crystal & space group & case & theory & Bader charge of O (mean over 3 atoms 1.8 Å from the defect's centre) [e] & Bader charge of O (one atom 1.9 Å from the defect's centre) [e] & Bader charge of O (one atom 2.1 Å from the defect's centre) [e] & Bader charge of Ga (one atom 3.1 Å from the defect's centre) [e] & Bader charge of Zn (mean over 2 atoms 3.2 Å from the defect's centre) [e] & Bader charge of Ga (mean over 2 atoms 3.3 Å from the defect's centre) [e] \\
\hline
InGaZnO4 & P2/m & Al on Ga's site, Ga and Zn ordered in rows, charge 0 & r2SCAN & -1.43 & -1.41 & -1.36 & 1.92 & 1.33 & 1.93 \\